[r²SCAN] Al6AsSb5 (space group No. 25): direction-averaged hole mass mh (harmonic mean) = 0.293 m0, polycrystalline shear modulus in the Voigt-Reuss-Hill approximation = 34.11 GPa, polycrystalline Young's modulus (Hill) = 85.68 GPa, polycrystalline Poisson's ratio ν (Hill average) = 0.256, HV (empirical estimate) = 5.151 GPa
[r²SCAN] TaLaN2O (space group No. 69), ε_biax = +1.5% in the (001) plane: direction-averaged hole mass mh (harmonic mean) = 1.843 m0, E(ε) − E(0) = 7.249 meV atom⁻¹, mean in-plane stress σ∥ (positive = tensile) = 6.016 GPa
[mTASK] TaAuBr6 (space group No. 148), pressure: 8 GPa (remark: doubtful): direction-averaged hole mass mh (harmonic mean) = 0.537 m0
[PBEsol+D3] CH6N4O4 (space group No. 14) (remark: doubtful): direction-averaged hole mass mh (harmonic mean) = 1.728 m0
[PBEsol] InNaSe2 (space group No. 122), at the lattice parameters of NaInS2: direction-averaged hole mass mh (harmonic mean) = 0.438 m0
[PBEsol] CdAsP (space group No. 5) (remark: doubtful): direction-averaged hole mass mh (harmonic mean) = 0.731 m0
[TASK] Al3Ga2In2Sb7 (space group No. 160): direction-averaged hole mass mh (harmonic mean) = 0.146 m0, 50th-percentile optical transition energy = 4.248 eV
[optB88-vdW] TlNO2 (thallous nitrite) (space group No. 152), ε_biax = +2.4% in the (0001) plane (remark: doubtful): direction-averaged hole mass mh (harmonic mean) = 5.234 m0